First-principles data

Compound & System & Method & Remark & Mean adsorption energy per F atom, F taken from gaseous HF minus ½ H$_{2}$, negative if exothermic [eV] \\
\hline
layer of atomic F on the Si/Ti-terminated C54-TiSi2(131) surface & axes a < b < c, 5.4 F atoms/nm² & RPBE on rescaled rev-vdW-DF2 geometries & the same calculation in rev-vdW-DF2 missed its lab check on pure metals & -1.29 \\
layer of atomic F on the Ru/Si-terminated CsCl-type RuSi(110) surface & 5.5 F atoms per nm² & RPBE on rescaled rev-vdW-DF2 geometries & the same calculation in rev-vdW-DF2 missed its lab check on pure metals; metastable, as a structure with another adatom moved lies lower & -0.59 \\